Computed values

hydroxylated α-Al₂O₃(0001) (15.3 bridging OH/nm²), B atom (bonded to 3 O of the surface) of the adsorbed product of the step O-H* + (O)2BCl* → (O)3B* + HCl (earlier: BCl3 binds at O-H and loses Cl as HCl, then the grafted group loses Cl as HCl to another O-H), adsorbate coverage of 0.73 per nm²
functional: HSE06 ΔSCF on r²SCAN+rVV10 geometries
remark: its lab check passed, but had no case like this; the product may have lower forms
binding energy Eb of the boron 1s level with respect to the vacuum level of the surface without adsorbates (calibrated to one measured line): 196.13 eV

hydroxylated m-HfO₂(001) at a bridging OH coverage of 7.6 nm⁻², B atom (in B2H6; bonded to 4 H) of reacted B2H6 (rearranged), adsorbate coverage of 0.95 per nm²
functional: HSE06 ΔSCF on r²SCAN+rVV10 geometries
remark: its lab check passed, but had no case like this; other products may be lower
binding energy Eb of the boron 1s level with respect to the vacuum level of the surface without adsorbates (calibrated to one measured line): 193.49 eV

(001)-oriented anatase TiO₂ after surface hydroxylation (4.7 × 10¹⁴ terminal OH groups/cm²), B atom (bonded to 3 F, and to O of the surface) of intact adsorbed BF3, adsorbate coverage of 0.78 per nm²
functional: r²SCAN ΔSCF on r²SCAN+rVV10 geometries
remark: its lab check passed, but had no case like this; the real surface's full reconstruction is left out
binding energy Eb of the boron 1s level with respect to the vacuum level of the surface without adsorbates (calibrated to one measured line): 199.25 eV